Calculated properties

With DFT-r2SCAN, we obtain for Zn3TiO5 (space group Pc) a computed least direct gap of 1.87 eV.